Computed values

When a Zn atom (bonded to 4 O; 3.35 Å from the defect) (the lower in shift of 2 such) at an O vacancy (charge 0; the missing O was bonded to 2 In and 2 Zn; nearest metals In at 1.7 Å, Zn at 1.9 Å, Zn at 2.1 Å, In at 2.9 Å and Zn at 3.2 Å) in amorphous In-Zn oxide (In:Zn = 1:5) is calculated with r2SCAN (remark: not checked against measurements; a learned potential made the glass; it may ionize in a larger cell; with the core hole its sign may differ), the initial-state ΔBE(Zn 1s) vs. the Zn mean in the defect-free film is -0.23 eV and the Zn 1s binding energy shift without final-state effects, relative to the same atom in the absence of the defect is -0.12 eV.
We ran PBEsol on r2SCAN geometries on one impact of a neutral 25 eV Ar atom on MoS2 in the monolayer limit (along the surface normal, aimed 0.1 Å off the outermost atom (S), line of flight 0.10 Å from S at the top and 1.73 Å from Mo 1.6 Å down from the top, substrate at 0 K) (remark: not checked against measurements; one trajectory, not a mean) and found that its total-energy difference, final state (relaxed slab, departed species at rest) minus initial state (undisturbed slab, free projectile) is 6.39 eV.
We ran LAK on r2SCAN geometries on a Zn atom (bonded to 4 O at 1.91 to 2.12 Å) in amorphous In-Ga-Zn oxide (In:Ga:Zn = 3:2:1) (defect-free, quenched sample 4) (remark: such values missed their lab check; a learned potential made the glass) and found that its ⁶⁷Zn NMR quadrupolar coupling parameter C_Q is 32.7 MHz.
We ran B3LYP-D4/C-PCM on the first transition state in the aqueous cleavage of the Si-O bond of Si(OH)2-O in the ring Si(OH)2O(SiH2O)4 (a cluster model of SiO2) by HF2⁻ with NH4⁺ (3 further explicit waters, etchant at 1 mol/L, its parts already together, associative path; at this point: Si-F forms) and found that its Si–O(leaving group) distance is 1.649 Å, its magnitude of the unstable-mode frequency is 147 cm-1, its r(Si–F, forming) is 2.218 Å and its angle between the forming bond and the leaving-group bond is 81 degrees.
We ran r2SCAN on PBEsol geometries on amorphous-phase Rh65Ta35 (generated by melt quenching) (remark: a learned potential made the glass) and found that its approximate relative weight of Rh states in the projected DOS at EF is 66 % and its approximate relative weight of Ta states in the projected DOS at EF is 34 %.
We ran rev-vdW-DF2 on Al(C2H5)3 adsorbed on Al-terminated RuAl(100) precovered with 1.9 dmbd per nm² (1.61 nm² cell, dmbd: 2,3-dimethylbutadiene) (remark: this method missed its lab check on clean surfaces) and found that its Ead (negative = bound) is -0.96 eV.
We ran r2SCAN+rVV10 on holmium-doped Hf0.5Zr0.5O2, monoclinic P21/c polymorph, 18.8% cation-site substitution, 4.69% of O sites vacant as compensation (fully relaxed Hf13Zr13Ho6O61 supercell, one special quasi-random structure) and found that its effective coordination number of Ho is 6.6, its average length of bonds to Ho is 2.278 Å, its effective coordination number of Hf is 6.6, its average length of bonds to Hf is 2.126 Å, its effective coordination number of Zr is 6.2 and its average length of bonds to Zr is 2.122 Å.
When interstitial oxygen near the 4H-SiC(1-100)/SiO2 interface (in 4H-SiC at 0.0 Å from interface 2, charge-dependent bonding: 1 C + 1 Si (+1), 2 Si (-2)) is calculated with HSE06 (remark: one site in one model; one charge is only metastable; this method missed its lab check), the ε_vert(+1 → 0) − E_VBM of 4H-SiC is 0.45 eV, the reorganisation energy released in charge state 0 after vertical charge transition from +1 is 0.57 eV and the 1D configuration coordinate offset ΔQ, charge states +1/0 is 1.1 amu^½ Å.
When the etch step (*Ge)(*GeH)2GeH + Br(g) → (*Ge)(*GeH)2Ge• + HBr(g) (Br• taking H) on Ge(110), with one H on each top Ge atom (1.36 nm² cell) is calculated with RPBE//r2SCAN+rVV10 (remark: r2SCAN+rVV10 missed its lab check on barriers; a barrierless path may exist; a higher saddle may lie on the way; a lower path may exist; other bonds change too; semilocal DFT tends to lower or remove radicals' barriers; the etchant has already bound at the start; the saddle covers only a later part of the step; the saddle may be that of another motion; without the halogen atom's spin-orbit coupling), the energy of the transition state with respect to the infinitely separated reactants is -0.54 eV.
We ran HSE06 on the H_i-C_O complex in c-In2O3 (charge 0, spin 1/2, about C1 symmetry, nucleus: O with 4 In at 2.15 to 2.24 Å, 2.94 Å from the atom with the most spin) (remark: this charge is never the stable one) and found that its isotropic part of the ¹⁷O hyperfine tensor is -38.6 MHz, its uniaxial hyperfine constant b of the oxygen-17 nucleus (A∥ = a + 2b) is -14.6 MHz, its ¹⁷O NQCC is -1.28 MHz, its EFG asymmetry (Vxx − Vyy)/Vzz is 0.57, its spin-up minus spin-down electron count in the atom's Voronoi cell is 0.088 electrons and its local s-channel spin population (PAW-sphere projection) is 0.005 electrons.
We ran binary-encounter-Bethe (BEB) theory on Hartree-Fock orbitals with an ωB97M-V threshold on gaseous WCl5(OSiMe3) (name: pentachloro(trimethylsiloxo)tungsten) (remark: not checked against measurements) and found that its ⟨σ_ion v⟩ for Maxwellian electrons at kT_e = 2 eV is 4.9e-16 m³/s, its ⟨σ_ion v⟩ for Maxwellian electrons at kT_e = 3 eV is 4.8e-15 m³/s, its ⟨σ_ion v⟩ for Maxwellian electrons at kT_e = 5 eV is 3.6e-14 m³/s and its ⟨σ_ion v⟩ for Maxwellian electrons at kT_e = 10 eV is 2e-13 m³/s.
When gallium substituting for aluminum near the interface of amorphous Al2O3 on amorphous In3GaZn2O8 (d = 1.2 Å from interface 2 into a-Al2O3, local coordination 4 × O) is calculated with HISS (remark: one site in one model; shallow levels aren't counted), the stable charge state q for any EF in the a-In3GaZn2O8 gap is 0.00 e.
We ran optB86b-vdW on bilayer ZnBr2 on HfSe2 (CdI2-type, parallel, AbC AbC) (atomic planes listed from the bottom, A/B/C for anions, layers strained to share one in-plane unit cell) (remark: not checked against measurements) and found that its VB edge position relative to E_vac on the upper side is -5.535 eV and its energy of the conduction band bottom with the top-side vacuum level set to zero is -5.042 eV.
We ran r2SCAN on a Zn atom (neighbours O at 1.92, 1.94, 1.96 and 2.10 Å; nearest metal Zn at 3.05 Å; 1.87 Å from the defect) at an O vacancy (charge +2; the missing O was bonded to 1 In, 1 Ga and 2 Zn; nearest metals Zn at 1.9 Å, Zn at 2.2 Å, Ga at 2.4 Å, In at 2.6 Å and Zn at 3.1 Å) in amorphous InGaZnO_x (In/Ga/Zn molar ratio 5/1/6) (remark: such values missed their lab check; a learned potential made the glass; the sign means little, as η is near 1) and found that its ⁶⁷Zn NMR quadrupolar coupling parameter C_Q is 16.9 MHz and its electric-field-gradient (EFG) asymmetry η is 0.99.
When the product complex of the gas-phase reaction Ta(N(CH3)2)5 + SiH3OH → Ta(N(CH3)2)4(OSiH3) + HN(CH3)2 (singlet; second reactant: a molecular model of a lone silanol, in its smallest model; surface modeled: silica) is calculated with ωB97X-D3(BJ), the H-N bond distance (bond that forms during the reaction) is 1.02 Å and the Mayer bond order of the H–N bond formed in the reaction is 0.93.
When the gas-phase protolysis Ru(Me-amd)2(CO)2 + (CH3)2NNH2 → Ru(CH3N(CH3)NH)(Me-amd)(CO)2 + HMe-amd (HMe-amd: N,N'-dimethylacetamidine, Me-amd: N,N'-dimethylacetamidinate) is calculated with transition-state theory with Eckart tunneling on ωB97M-V//ωB97X-D3(BJ) (remark: this method missed its lab check on rates; overstated, as the saddle lies below the reactants), the log10(k∞/k_coll) at 100 °C is -7.3, the log10(k∞/k_coll) at 200 °C is -5.6, the log10(k∞/k_coll) at 300 °C is -5.1 and the log10(k∞/k_coll) at 400 °C is -5.3.